RhNiTa2B2 (001) (Pmn21), treated as non-magnetic
functional: r²SCAN
γ_surf: 3.05 J/m2

Cu2NdSi2 (104) (I4/mmm)
functional: r²SCAN
γ_surf: 1.49 J/m2

GdSb8B7F64 (120) (Pm)
functional: r2SCAN+rVV10
γ_surf: 0.15 J/m2

VMg5O6 (131) (C2/m)
functional: r2SCAN+U
γ_surf: 1.14 J/m2

IrTe (P-3m1), (01-13) surface
functional: r2SCAN+D4
remark: perhaps lowered by a distortion
γ_surf: 0.24 J/m2

TiAl2NiO6 (10-14) (R3)
functional: r2SCAN+U
remark: may be polar
γ_surf: 2.48 J/m2

Sn2Cs2O3 (01-15) (R-3m)
functional: r²SCAN
γ_surf: 0.36 J/m2

ZnTa2HfC2 (10-10) (P63/mmc)
functional: r²SCAN
γ_surf: 2.18 J/m2